Task: estimate the PBE result for Si3P4 [P6_3].
Answer: volume 21.7 Å³/atom